| Formula | Symmetry | Case | Method | Result | expt. |
|---|---|---|---|---|---|
| NbWSe<sub>3</sub>Te | P3m1 | Br substitutional on Se (site 3 of 3), 1 in 12 | PBE+D3(BJ) | lattice constant a 3.393 Å; lattice constant c 12.88 Å; mean distance from the doped site to its 3 nearest neighbours 2.620 Å; change in volume per atom -0.740 % | - |
| MgHgZn<sub>2</sub>Te<sub>4</sub> | P-4m2 | Cu substitutional on Zn, 1 in 8 | GGA-PBE | lattice constant a 4.466 Å; lattice constant c 12.91 Å; mean distance from the doped site to its 4 nearest neighbours 2.614 Å; change in volume per atom -0.979 % | - |
| Ni<sub>2</sub>SeS | P-6m2 | - | GGA-PBE | lattice constant a 3.570 Å; lattice constant c 5.248 Å; density 6.548 g/cm³; mean distance to the nearest neighbour 2.429 Å; shortest distance between two atoms 2.415 Å | - |
| delafossite LaCuO<sub>2</sub> | R-3m | Sr substitutional on La, 1 in 8 | GGA-PBEsol | lattice constant a 3.819 Å; lattice constant c 16.87 Å; mean distance from the doped site to its 6 nearest neighbours 2.520 Å; change in volume per atom 0.394 % | - |
| PtTe | R-3m | Li substitutional on Pt, 1 in 14 | PBE+D3(BJ) | lattice constant a 3.982 Å; lattice constant c 19.46 Å; mean distance from the doped site to its 6 nearest neighbours 2.670 Å; change in volume per atom -0.268 % | - |
| fcc palladium | - | - | GGA-PBEsol | lattice constant a 3.875 Å; density 12.15 g/cm³; mean distance to the nearest neighbour 2.740 Å; shortest distance between two atoms 2.740 Å | a = 3.891 Å, density = 12.02 g/cm³ (at STP) |
| Al<sub>3</sub>GaO<sub>6</sub> | Cm | - | r²SCAN | lattice constant a 11.95 Å; lattice constant b 2.947 Å; lattice constant c 5.664 Å | - |
| PtSeTe | P3m1 | - | r2SCAN+D3(BJ) | lattice constant a 3.902 Å; lattice constant c 5.117 Å | - |
| TiWGe | P-62m | - | GGA-PBEsol | lattice constant a 6.999 Å; lattice constant c 3.266 Å; density 10.94 g/cm³; mean distance to the nearest neighbour 2.583 Å; shortest distance between two atoms 2.482 Å | - |
| LaIr2 | Fd-3m | Ca substituting for La, 1 in 8 | GGA-PBEsol | lattice constant a 7.626 Å; mean distance from the doped site to its 16 nearest neighbours 3.178 Å; change in volume per atom -0.557 % | - |
| Ag<sub>5</sub>Pb<sub>2</sub>O<sub>6</sub> | P-31m | Au substitutional on Ag (3-fold site), 1 in 10 | GGA-PBEsol | lattice constant a 5.911 Å; lattice constant c 6.436 Å; mean distance from the doped site to its 3 nearest neighbours 2.299 Å; change in volume per atom 0.058 % | - |
| Zn<sub>4</sub>S<sub>3</sub>Se | Amm2 | P substitutional on Se, 1 in 4 | GGA-PBE | lattice constant a 3.869 Å; lattice constant b 7.782 Å; lattice constant c 11.07 Å; mean distance from the doped site to its 4 nearest neighbours 2.319 Å; change in volume per atom -0.818 % | - |
| PbSi<sub>2</sub>N<sub>4</sub> | I-42d | Ga substitutional on Pb, 1 in 4 | GGA-PBE | lattice constant a 6.827 Å; lattice constant c 7.017 Å; mean distance from the doped site to its 4 nearest neighbours 1.954 Å; change in volume per atom -3.033 % | - |
| MgCdZnO3 | Cm | - | r²SCAN | lattice constant a 14.39 Å; lattice constant b 3.330 Å; lattice constant c 6.786 Å; density 5.251 g/cm³; mean distance to the nearest neighbour 2.005 Å; β of the conventional cell 103.4 ° | - |
| In<sub>2</sub>SeS | - | 2D sheet | GGA-PBEsol | lattice constant a 3.920 Å; height between the outermost atoms 5.248 Å | - |
| HgCdSTe | P-4m2 | - | r²SCAN | lattice constant a 4.426 Å; lattice constant c 12.38 Å | - |